Calculated properties

- HfIrRhSn (I-4m2), neutral Sn vacancy, 32-atom cell, from the pure elements: r²SCAN E_form 1.5 eV
- orthorhombic ordered Hf2.5Ti2.5Ge3 (Amm2), neutral point defect V_Hf (next to 5 Ge, 5 Hf and 5 Ti), 32-atom cell: HISS density of states N(E) averaged over approximately EF ± 0.4 eV 0.372 states/eV per atom